First-principles data

Task: estimate the r²SCAN result for sodium indium antimonide (NaInSb) (C2/m).
Answer: magnetic moment 0.00 μB per atom

Q: What does PBEsol give for intermetallic SrMg$_{6}$In$_{4}$ (P$\bar{6}$m2)?
A: The magnetic moment is 0.00 μB per atom.

Task: estimate the r²SCAN result for cubic double perovskite Ba$_{2}$ScTaO$_{6}$.
Answer: magnetic moment 0.00 μB per atom

Task: estimate the r²SCAN result for Ca$_{5}$Sb$_{2}$Te$_{2}$ (Cmce).
Answer: magnetic moment 0.00 μB per atom

Q: What does HSE06 give for Y2CuTe (Cmcm)?
A: The magnetic moment is 0.00 μB per atom.

Q: What does HSE06+D3 give for AlGeTe$_{3}$ (P$\bar{3}$1m)?
A: The magnetic moment is 0.00 μB per atom.

Task: estimate the r²SCAN result for La$_{2}$GeS (R$\bar{3}$m).
Answer: magnetic moment 0.00 μB per atom

Q: What does HSE06+D3 give for N$_{16}$PoS$_{15}$F$_{48}$ (Cm)?
A: The magnetic moment is 0.00 μB per atom.

Task: estimate the r²SCAN0 result for lakargiite (calcium zirconate).
Answer: magnetic moment 0.00 μB per atom

Q: What does r²SCAN give for lithium calcium manganese nitride (Li$_{3}$CaMnN$_{3}$) (R$\bar{3}$)?
A: The magnetic moment is 0.00 μB per atom.

Q: What does r²SCAN+rVV10 give for Sc2Ti2O7 (C2/m)?
A: The magnetic moment is 0.00 μB per atom.

Task: estimate the r²SCAN result for cobalt nickel arsenide (CoNiAs) (Amm2).
Answer: magnetic moment 0.00 μB per atom

Q: What does HSE06 give for hafnium carbodiimide (Hf(CN$_{2}$)$_{2}$) (Pbcn)?
A: The magnetic moment is 0.00 μB per atom.

Q: What does r²SCAN+U give for yttrium tantalum molybdenum oxide (Y$_{16}$TaMo$_{15}$O$_{48}$) (P$\bar{1}$)?
A: The magnetic moment is 0.01 μB per atom.

Task: estimate the r²SCAN result for strontium mercury germanide (SrHgGe) (P6$_{3}$mc).
Answer: magnetic moment 0.00 μB per atom

Task: estimate the rev-vdW-DF2 result for Bi$_{3}$AsTe$_{6}$ (R3m).
Answer: magnetic moment 0.00 μB per atom

Task: estimate the r²SCAN result for zirconium zinc oxide (Zr$_{3}$Zn$_{2}$O) (P4$_{1}$32) (remark: the magnetic order is undecided).
Answer: magnetic moment 0.10 μB per atom

Q: What does r²SCAN give for intermetallic TiFe$_{14}$Al (Cmmm)?
A: The magnetic moment is 2.12 μB per atom.

Task: estimate the r²SCAN result for InGeO$_{3}$ (P$\bar{3}$1m).
Answer: magnetic moment 0.00 μB per atom

Task: estimate the r²SCAN+rVV10 result for CoB$_{12}$S$_{11}$O$_{54}$ (P1) (remark: the magnetic order is undecided).
Answer: magnetic moment 0.01 μB per atom

Q: What does r²SCAN give for Ca3Pt2Si2 (Pbcm)?
A: The magnetic moment is 0.00 μB per atom.

Task: estimate the r²SCANh result for Mg16Ta7NbN24 (Pm).
Answer: magnetic moment 0.00 μB per atom

Task: estimate the r²SCAN result for hafnium gallium antimonide (Hf$_{3}$Ga$_{2}$Sb) (Pbcm).
Answer: magnetic moment 0.00 μB per atom

Q: What does PBEsol give for YTaGe (P4/nmm)?
A: The magnetic moment is 0.17 μB per atom.

Q: What does r²SCAN+rVV10 give for sodium barium mercury antimonide (Na$_{2}$BaHgSb$_{2}$) (Pmc2$_{1}$)?
A: The magnetic moment is 0.00 μB per atom.

Q: What does r²SCAN+rVV10 give for titanium nitride (Ti$_{5}$N$_{2}$) (C2/c)?
A: The magnetic moment is 0.00 μB per atom.

Q: What does r²SCAN give for intermetallic Mg$_{6}$AgGa$_{3}$ (P2$_{1}$/m)?
A: The magnetic moment is 0.00 μB per atom.

Q: What does r²SCAN give for intermetallic UIrGa$_{5}$ (P4/mmm)?
A: The magnetic moment is 0.00 μB per atom.

Task: estimate the r²SCAN+rVV10 result for TiSeBr (P2$_{1}$/m).
Answer: magnetic moment 0.00 μB per atom

Task: estimate the r²SCAN+rVV10 result for Zr3WN6 (Ia-3).
Answer: magnetic moment 0.00 μB per atom

Task: estimate the r²SCAN result for chromium titanium vanadium telluride (CrTiVTe$_{4}$) (Cm).
Answer: magnetic moment 1.00 μB per atom

Task: estimate the r²SCAN+rVV10 result for CdCr$_{2}$SeS$_{3}$ (Imm2).
Answer: magnetic moment 0.86 μB per atom